α-Al2O3 in No. 167, silicon–hafnium complex (Si_Al–Hf_Al), spin-1/2 center with charge -1 and roughly C3 symmetry by r2SCAN on HSE06 geometries (remark: this charge is never the stable one) => N↑ − N↓ summed over all Al atoms 0.04 electrons, N↑ − N↓ summed over all Hf atoms 0.04 electrons, N↑ − N↓ summed over all O atoms 0.43 electrons, N↑ − N↓ summed over all Si atoms 0.49 electrons